- NbW6Mo (space group Cmmm), Hf substituting for W (site 2 of 3), 1 in 24: optB88-vdW (remark: doubtful: it includes the strain energy of another functional's geometry) substitution energy -0.05 eV
- Ti4CuGa5 (space group P4/m), (101) surface, 13.1 Å film: HSEsol calculated band gap 0.00 eV